Computed values

We ran r²SCAN+rVV10 on Ag2CuSbO4 (P4122) and found that its volume is 13 Å³/atom. We ran r²SCAN+U on Ni2HfO5 (Pbam) and found that its volume is 10 Å³/atom.